First-principles data

Formula, Space group, System, Theory, Remark, Result, expt.
Pt2Ga3, -, "film with its surfaces parallel to the (0001) planes, around 10 angstroms thick, outermost gallium swapped out for indium", PBE, -, electronic DOS in a window of about ±0.2 eV centered on the Fermi energy 0.443 states/eV per atom, -
HfNb2VC4, "R3m, #160", "(11-20) surface, 7.9-Å-thick slab", r2SCAN, doubtful: it includes the strain energy of another functional's geometry, surface energy per unit area 3.2 J m-2, -
GaSe, -, sheet, PBE, -, E_vac − E_CBM 4.0 eV, -
HfSn3Se2S6, -, two-dimensional (2D) nanosheet, PBEsol, -, mean distance to the closest neighbouring atom 2.577 angstrom; geometric thickness (center to center of the outermost atoms) 3.296 angstrom; a-axis length 7.340 angstrom; b-axis length 12.74 angstrom; mean Se–neighbor distance (3 nearest neighbors) 2.686 angstrom; mean S–neighbor distance (3 nearest neighbors) 2.572 angstrom, -
InAlN2, R-3m, "neutral In-on-Al antisite, 28-atom cell", HSE06@PBE, -, calculated maximum bandgap in the neighbourhood of the Fermi energy 2.954 eV; calculated electronic gap between occupied and empty levels 2.954 eV, "Al0.5In0.5N (alloy, wurtzite, P63mc): optical gap 2.56 eV (film, sputtered on sapphire, degenerate n-type 10^20-10^21 cm-3, Burstein-Moss shifted)"
orthorhombic silver selenide, -, "substitutional As impurity at the Se site, site fraction 1/8", PBEsol, -, calculated electronic gap between occupied and empty levels 0.000 eV, -
Ir2Co, "Immm, #71", "(1 0 0) surface, 5.3-Å-thick slab", PBE, doubtful, total magnetic moment per atom 0.7 μ_B/atom, -
α-cristobalite germanium dioxide, "P41212, #92", "substitutional Bi impurity at the Ge site, site fraction 1/8", PBE, -, "a-axis length 5.157 angstrom; unit cell dimension c 7.667 angstrom; ⟨dNN⟩ (dopant site, 4-fold coordination) 2.127 angstrom; change in average atomic volume 7.995 %", -